According to transition-state theory on rev-vdW-DF2//r2SCAN+rVV10, the reaction HfCl4 → HfCl3* + Cl* at a full inhibitor layer of butylphosphonic acid (bound by BuPO3H2 → PC4H10O3* + ½ H2; 5.7 per nm²), less one molecule per cell, on bare ruthenium(0001) (in-plane cell area 1.57 nm², pressure of the gas 10 Pa) (remark: not checked against measurements; from a constrained structure, not a true saddle; the inhibitors move aside, over an unknown barrier; the reference layer relaxed to a lower form; the top may be a constrained point on the way into the layer; with estimated vibrations) has an Arrhenius activation energy for reaction from the adsorbed state (250 °C) of 1.90 eV, a lg(k/s⁻¹) for the reaction starting from the adsorbed state, 250 °C of -5.3, a log10 of the rate constant of the reverse reaction in s⁻¹ at 250 °C of -12.8 and a decadic logarithm of the reaction probability per incident molecule at 250 °C of -19.8. At the r2SCAN level, antisite defect Si_C in the Si-type core of the 90° Lomer dislocation in SiC in F-43m, no. 216 (Burgers vector 1/2⟨110⟩, line along ⟨110⟩, glide plane (001), core structure: 5/7 ring, one defect per 12.3 Å of line) (remark: this method missed its lab check in Si; the crystal between the cell's cores is strongly sheared) shows a dislocation binding energy of the defect with charge 0, positive if attractive of 4.36 eV and a dislocation binding energy of the defect with charge +1, positive if attractive of 4.67 eV. According to PBEsol (partly with r2SCAN force constants) + T-matrix and Boltzmann transport, the nitrogen monovacancy (V_N) in wurtzite AlN (N_defect = 1e20 cm^-3, charge state +3, free-carrier scattering omitted) (remark: the same calculation in r2SCAN missed its lab check on dopants that give free carriers; the defect's scattering is probably a little low; a lower structure may have been missed; this charge state may not be the stable one) has a defect contribution to the mean phonon scattering rate at 2 THz of 1.5 ns⁻¹, a defect contribution to the mean phonon scattering rate at 3 THz of 8.7 ns⁻¹, a defect contribution to the mean phonon scattering rate at 4 THz of 34 ns⁻¹, a defect contribution to the mean phonon scattering rate at 6 THz of 270 ns⁻¹, a defect contribution to the mean phonon scattering rate at 8 THz of 180 ns⁻¹ and a defect contribution to the mean phonon scattering rate at 12 THz of 120 ns⁻¹. At the HSE06 level, Ti substituting for Hf in free-standing monolayer 1T-HfS2 (remark: such sites, shapes and spins missed their lab check) shows a net magnetic moment from spin at q = +2 of 0.0 μB, a separation between the Ti atom and its closest neighbour, S, for q = +2 of 2.25 angstrom, a q_Bader(Ti), charge state +2 of 1.88 e, a net magnetic moment from spin at q = 0 of 0.0 μB, a separation between the Ti atom and its closest neighbour, S, for q = 0 of 2.45 angstrom and a q_Bader(Ti), charge state 0 of 1.96 e. According to RPBE on r2SCAN+rVV10 geometries, Re adatom on freestanding h-BN (monolayer) with a four-atom pore, made by removing one N and its three neighbours, with all 6 rim atoms replaced by O (remark: the same calculation in r2SCAN+rVV10 missed its lab check; a second code binds it more weakly) has an E_bind at the most favourable binding site, free-atom reference, positive when bound of -0.16 eV and a transition-state energy relative to the isolated atom, for passage through the sheet of 2.16 eV. According to r2SCAN+rVV10, the reaction Me* + H* → CH4 (ligand's removal by adsorbed hydrogen; following CH4 → Me* + H*) on clean (110) surface of Mo (1.12 nm² supercell) has a net Bader charge of the reacting C atom at the saddle point of -0.36 e and a net Bader charge of the reacting H atom at the saddle point of -0.20 e. At the PBEsol level, antisite disorder in PtSi in Pnma (long-range order parameter 0.76, where 1 is ordered and 0 random) (remark: the perfect host distorts too; the lattice partly rebuilt itself on relaxing; a cell changed shape, which a film might not allow) shows a d_min(Pt–Pt) of 2.60 angstrom, a minimum interatomic distance r_min for Pt-Si pairs of 2.27 angstrom and a d_min(Si–Si) of 2.26 angstrom. According to PBEsol, polar orthorhombic (Pca21) HfO2 with Si on 6.25% of the cation sites ((111) film at -2% biaxial strain, one quasi-random Hf30Si2O64 cell, uniform polarization reversal with the polar and spacer layers swapping roles) (remark: not checked against measurements; another path to the same state is lower) has a ferroelectric switching energy barrier of 28.7 meV per formula unit. At the DD-RSH-CAM level, Sb on Al's site in Al7BN8 in Cm (an ordered alloy, on the 4b site with 4 N neighbours at a mean 1.90 Å) shows a trap level Et − Ev (2-/0) of 5.00 eV and a trap depth Ec − Et (2-/0) of 0.91 eV. According to HSE06 on r2SCAN geometries, an O atom (bonded to 2 In and 1 Ga; 2.96 Å from the defect) at an O vacancy holding one H (charge -1; as H on metal; the missing O was bonded to 2 In and 1 Zn; nearest metals Zn at 1.8 Å, In at 2.3 Å, In at 2.3 Å, Ga at 3.2 Å and Ga at 3.7 Å) in low-density amorphous structure of InGaZnO4 at 4.75 grams per cubic centimetre (remark: such values missed their lab check; a learned potential made the glass; metals trap two of the electrons, and in HSE06 such forms are almost never as stable as charge +1; the sign means little, as η is near 1) has an oxygen-17 quadrupolar coupling C_Q of 5.60 MHz. At the optB88-vdW//rev-vdW-DF2 level, Mo(PF3)5(ads) on Si-terminated MoSi2(112), tetragonal phase (remark: the same calculation in rev-vdW-DF2 missed its lab check) shows an E_f (vs. Mo(s), HF(g), PH3(g), H2(g)) of -11.45 eV. At the LDA level, wurtzite GaN containing 25 at.% scandium relative to total cations ((0001) film, +3% epitaxial strain, one Ga36Sc12N48 SQS supercell) (remark: not checked against measurements) shows a c-axis longitudinal acoustic velocity with piezoelectric stiffening of 6.90 km/s. At the rev-vdW-DF2//r2SCAN+rVV10 level, the etch step (*N)2(*NH)Zr(NH2) + HCl(g) → (*N)2(*NH)ZrCl + NH3(g) (HCl replacing NH2; Zr in place of the reacting Si atom; the site also has a dative bond to *NH) on (0001) face of beta-Si3N4 carrying 6.0 NH2 and 6.0 NH groups per square nanometer (cell area 1.50 nm²) (remark: not checked against measurements) shows a reaction energy ΔEr (free reactants → free products) of -1.45 eV, a relative energy of the adsorbed product state (separated reactants = 0) of -1.84 eV and a desorption energy of the gas-phase product of 0.39 eV. According to rev-vdW-DF2, the surface reaction CH3CH(CH)NC(CH3)NCH(CH3)CH3_ads → CH3CH(CH3)NC(CH3)N_ads + CH3CHCH_ads at the Al/Co-terminated (110) surface of CoAl (remark: the program warned about an electronic state) has a r(C···N) of the scissile bond in the transition structure of 2.12 angstrom, a magnitude of the imaginary vibrational wavenumber at the saddle point, slab kept rigid of 328 cm^-1, a q_ads(TS), net Bader charge of -2.20 e and a ZPE correction to the forward barrier of -0.13 eV. According to optB88-vdW//rev-vdW-DF2, the reaction Al(Me-amd)Cl* → AlCl* + Me-amd* on Al-terminated RuAl(100) (Me-amd: N,N'-dimethylacetamidinate) (remark: the same calculation in rev-vdW-DF2 missed its lab check) has an activation energy from the adsorbed reactant of 0.57 eV. According to r2SCAN+rVV10, Zn and Si co-doped wurtzite GaN (4.17% and 4.17% of cation sites, respectively) (0 GPa, Ga44Zn2Si2N48 quasirandom supercell, single configuration) (remark: not checked against measurements) has an ε11^S (static, ⊥ c) of 9.62 and a static dielectric constant along c at fixed strain of 10.60. According to LDA, the layered Ruddlesden-Popper perovskite Sr3Hf2O7 ((001) film at +2% biaxial strain, space group Cmc21, the ideal Ruddlesden-Popper cell's axes a ≤ b) (remark: the same calculation in r2SCAN+rVV10 missed its lab check; r2SCAN+rVV10 missed a lab check of how strain shifts anatase's soft mode) has an a-axis soft-mode frequency of 108 cm^-1, a soft TO mode frequency for E ∥ b of 108 cm^-1, a soft-mode wavenumber along c of 146 cm^-1, a proportion of the ionic dielectric response along a arising from the soft phonon of 0.23, a ratio of the soft-mode dielectric strength to the ionic permittivity along b of 0.23 and a soft-mode fraction of the ionic dielectric tensor component ε_ion,cc of 0.22. According to r2SCAN+rVV10//rev-vdW-DF2, SiClF adsorbed on Si-terminated C54 TiSi2(111) with 17.6 × 10¹⁴ atoms/cm² of predeposited Si (supercell area of 1.36 nm²) (remark: the same calculation in rev-vdW-DF2 missed its lab check on clean surfaces; the surface itself rearranges; the layer rearranges into a lower form than its reference; the layer has a lower arrangement that the search missed; the search may have missed a lower arrangement of the layer) has a formation energy referenced to gas-phase HF, SiH4, HCl and H2 of -3.36 eV and a shift in adsorption energy vs. the clean surface (positive if weaker) of -0.87 eV. According to r2SCAN, an O atom (neighbours Ga at 1.87 Å (which has 3 O), Ga at 1.88 Å (5 O), Ga at 1.95 Å (5 O); 2.82 Å from the defect) at an O vacancy holding one H (charge 0; as H on metal; the missing O was bonded to 3 Ga; nearest metals Ga at 1.7 Å, Ga at 1.8 Å, Ga at 2.0 Å, Ga at 3.2 Å and Ga at 3.5 Å) in gallium zinc oxide (amorphous, 5 Ga per 1 Zn) (remark: a learned potential made the glass; this form is never the stable one in HSE06) has a Ns↑ − Ns↓ in the atom's PAW sphere of 0.009 electrons and a p-electron spin moment of the atom within its PAW sphere of 0.037 electrons. At the ωB97M-V//PBE0-D3(BJ) level, the gas-phase reaction Co(iPr-amd)3 + H2O → Co(OH)(iPr-amd)2 + HiPr-amd (iPr-amd: N,N'-diisopropylacetamidinato) (remark: not checked against measurements; a ground state's spin is unsure) shows a heat of reaction at 298 K (ΔH, negative if exothermic) of 69.4 kJ/mol, a Gibbs free energy change of the reaction at 298 K and 1 bar of 35 kJ/mol, a Gibbs free energy change of the reaction at 500 K and 1 bar of 14 kJ/mol and a Gibbs free energy change of the reaction at 700 K and 1 bar of -7 kJ/mol. At the binary-encounter-Bethe (BEB) theory on Hartree-Fock orbitals with an ωB97M-V threshold level, gaseous BiI3 (name: bismuth triiodide) (remark: not checked against measurements) shows a σ_ion (total, electron impact, 10 eV) of 0.234 Å², a σ_ion (total, electron impact, 12 eV) of 2.40 Å², a σ_ion (total, electron impact, 15 eV) of 6.68 Å², a σ_ion (total, electron impact, 20 eV) of 11.9 Å², a σ_ion (total, electron impact, 30 eV) of 17.5 Å² and a σ_ion (total, electron impact, 50 eV) of 20.2 Å². According to PBEsol ΔSCF on r2SCAN+rVV10 geometries, a Zr atom (bonded to 4 Cl, and to 2 O of the surface) of intact adsorbed ZrCl4 on α-cristobalite SiO2(101) with 4.9 single silanols per nm² (coverage 0.61 per nm²) (remark: not checked against measurements; less sure for a transition metal in a compound) has a XPS chemical shift of Zr 3d5/2 vs. Zr bonded to 4 Cl in ZrCl4(g) of -1.26 eV. According to DD-r2SCAN, a Cu(Ga) center in monoclinic Ga2O3 (at the Ga site with 6 O neighbors (average distance 2.00 Å), spin moment 2 μB in the 0 charge state and 1 μB in the -1 charge state) (remark: the host also self-traps holes; such values missed their lab check) has an Eem for hole capture at q = -1 (vertical, if radiative) of 1.62 eV and a vertical absorption energy for exciting a valence band electron to the defect at charge 0 of 3.76 eV. According to RPBE, HCl adsorbed on Ir(111)-(2×2)-O with 0.25 ML O in fcc hollows (adsorbed without dissociation, 0.98/nm²) (remark: not checked against measurements; at best metastable, as a reacted form is lower in r2SCAN+rVV10) has an adsorption energy, negative when adsorption is favourable of -0.06 eV.